orthorhombic ordered Na2AgP0.5Sb0.5 (#38)
functional: PET-OMat-S (machine-learned potential)
formation energy from the elements: -0.4 eV atom⁻¹

cubic Ca6HfO8 (#225)
functional: WC
remark: doubtful: it includes the strain energy of another functional's geometry
formation energy from the elements: -3.4 eV atom⁻¹

orthorhombic La3As2S (#71)
functional: SevenNet-0 (machine-learned potential)
formation energy from the elements: -1.8 eV atom⁻¹

rhombohedral YNi2Ga (#166)
functional: DFT (PBEsol)
formation energy from the elements: -0.6 eV atom⁻¹